Simulation summary

SevenNet-l3i5 (machine-learned potential) run on In2Ga2As2PSb in P2, No. 3 (remark: without LO-TO splitting) finished: highest Γ-point phonon frequency = 306 cm^-1
HISS run on Rh2ZnAl in Fm-3m (remark: without LO-TO splitting) finished: highest Γ-point phonon frequency = 306 cm^-1
DFT (r2SCAN) run on SnPbBaO4 in Cmcm, No. 63 (remark: without LO-TO splitting) finished: highest Γ-point phonon frequency = 743 cm^-1
DFT (PBEsol) run on Pt5W in P-62m, No. 189, +3% uniaxial strain along [1-100] (remark: without LO-TO splitting) finished: highest Γ-point phonon frequency = 189 cm^-1